## Ba3Sn2P4 (C2/c, #15)
r2SCAN+rVV10 results
occupied P 3p band centre relative to the VBM: -1.87 eV

## Hg3SbAsS3 (P2_1/c, #14)
r2SCAN+rVV10 results
occupied As 4s band centre relative to the VBM: -10.41 eV
per-atom electron population of the occupied As(4p) states: 4.0
occupied As 4p band centre relative to the VBM: -2.36 eV
per-atom electron population of the occupied S(3p) states: 4.8
occupied S 3p band centre relative to the VBM: -2.64 eV

## RbBi3S5 (Pnma, #62)
r2SCAN+rVV10 results
occupied S 3p band centre relative to the VBM: -1.99 eV

## RbBa2PuI8 (P2/m, #10)
r2SCAN+U results
occupied Pu 5f band centre relative to the VBM: -0.81 eV
per-atom electron population of the occupied I(5p) states: 5.6
occupied I 5p band centre relative to the VBM: -1.10 eV

## RbAgThTe3 (Cmcm, #63)
r2SCAN+rVV10 results
occupied Th 5f band centre relative to the VBM: -1.00 eV
per-atom electron population of the occupied Te(5s) states: 1.7
occupied Te 5s band centre relative to the VBM: -10.30 eV
per-atom electron population of the occupied Te(5p) states: 4.6
occupied Te 5p band centre relative to the VBM: -1.79 eV

## Cs2CaGeBr6 (Fm-3m, #225)
r2SCAN+rVV10 results
occupied Br 4p band centre relative to the VBM: -1.72 eV

## FrCeCuS3 (Cmcm, #63)
r2SCAN+rVV10 results
occupied S 3p band centre relative to the VBM: -2.36 eV

## K2TlAgBr4 (Cmcm, #63)
r2SCAN+rVV10 results
occupied Ag 4d band centre relative to the VBM: -2.00 eV
per-atom electron population of the occupied Br(4p) states: 5.6
occupied Br 4p band centre relative to the VBM: -1.28 eV

## BiCuS2 (R-3m, #166)
r2SCAN+rVV10 results
occupied S 3p band centre relative to the VBM: -2.91 eV

## CaAu2GeS4 (I222, #23)
r2SCAN+rVV10 results
occupied S 3p band centre relative to the VBM: -3.41 eV

## HgInPSe (R3m, #160)
r2SCAN+rVV10 results
occupied P 3p band centre relative to the VBM: -2.70 eV
per-atom electron population of the occupied Se(4p) states: 4.9
occupied Se 4p band centre relative to the VBM: -2.50 eV

## AgAl5Te8 (C2, #5)
r2SCAN+rVV10 results
occupied Te 5p band centre relative to the VBM: -2.67 eV

## SbTeCl (P6_3mc, #186)
r2SCAN+rVV10 results
occupied Te 5p band centre relative to the VBM: -2.41 eV
per-atom electron population of the occupied Cl(3p) states: 5.5
occupied Cl 3p band centre relative to the VBM: -3.16 eV

## RbSnSbSe3 (P2_1/m, #11)
r2SCAN+rVV10 results
occupied Sb 5s band centre relative to the VBM: -8.34 eV
per-atom electron population of the occupied Sb(5p) states: 2.4
per-atom electron population of the occupied Se(4p) states: 4.6
occupied Se 4p band centre relative to the VBM: -2.71 eV

## In4Te3 (Pnnm, #58)
r2SCAN+rVV10 results
occupied Te 5p band centre relative to the VBM: -2.80 eV

## RbAcZnTe3 (P2_1/m, #11)
r2SCAN+rVV10 results
occupied Ac 5f band centre relative to the VBM: -2.02 eV
per-atom electron population of the occupied Te(5s) states: 1.8
occupied Te 5s band centre relative to the VBM: -9.96 eV
per-atom electron population of the occupied Te(5p) states: 4.8
occupied Te 5p band centre relative to the VBM: -1.36 eV

## chalcopyrite ZnGeSb2 (I-42d)
r2SCAN+rVV10 results
occupied Sb 5s band centre relative to the VBM: -9.67 eV
per-atom electron population of the occupied Sb(5p) states: 3.7
occupied Sb 5p band centre relative to the VBM: -3.04 eV

## As2Se2S (C2/m)
r2SCAN+rVV10 results
occupied S 3p band centre relative to the VBM: -3.16 eV

## Fr2AgAmBr6 (Fm-3m, #225)
r2SCAN+rVV10 results
occupied Br 4p band centre relative to the VBM: -2.35 eV

## Ba2Cu2NpS5 (C2/m)
r²SCAN results
occupied Np 5f band centre relative to the VBM: -1.05 eV
per-atom electron population of the occupied S(3p) states: 5.0
occupied S 3p band centre relative to the VBM: -2.99 eV

## KTlGe2Cl6 (C2/c, #15)
r2SCAN+rVV10 results
occupied Ge 4s band centre relative to the VBM: -5.25 eV
per-atom electron population of the occupied Ge(4p) states: 1.7
per-atom electron population of the occupied Cl(3p) states: 5.4
occupied Cl 3p band centre relative to the VBM: -2.19 eV

## SrIn2Se2S2 (Cccm, #66)
r2SCAN+rVV10 results
occupied S 3p band centre relative to the VBM: -1.78 eV

## CuAlCr4S8 (F-43m)
r²SCAN results
occupied S 3p band centre relative to the VBM: -3.36 eV

## RbTlHg2Se4 (I222, #23)
r2SCAN+rVV10 results
occupied Hg 5d band centre relative to the VBM: -6.36 eV
per-atom electron population of the occupied Se(4p) states: 4.8
occupied Se 4p band centre relative to the VBM: -1.39 eV

## In2TeS2 (I4_1md, #109)
r2SCAN+rVV10 results
occupied Te 5p band centre relative to the VBM: -1.20 eV
per-atom electron population of the occupied S(3p) states: 4.6
occupied S 3p band centre relative to the VBM: -2.44 eV

## CeAgCl6 (C2/m, #12)
r2SCAN+rVV10 results
occupied Cl 3p band centre relative to the VBM: -1.90 eV

## Cs4GeBr6 (R-3c, #167)
r2SCAN+rVV10 results
occupied Br 4p band centre relative to the VBM: -1.55 eV

## Li2ZnGeS4 (Pc, #7)
r²SCAN results
occupied S 3p band centre relative to the VBM: -1.80 eV

## InSeCl (P2_1/c, #14)
r2SCAN+rVV10 results
occupied Cl 3p band centre relative to the VBM: -2.69 eV

## ZnGa2SeS3 (P1)
r²SCAN results
occupied Se 4p band centre relative to the VBM: -2.07 eV
per-atom electron population of the occupied S(3p) states: 4.7
occupied S 3p band centre relative to the VBM: -2.49 eV

## Cu2CdSiSe2S2 (Fmm2, #42)
r²SCAN results
occupied Se 4p band centre relative to the VBM: -3.59 eV
per-atom electron population of the occupied S(3p) states: 4.9
occupied S 3p band centre relative to the VBM: -4.20 eV

## SrAg2PuCl8 (P-1, #2)
r2SCAN+U results
occupied Cl 3p band centre relative to the VBM: -2.59 eV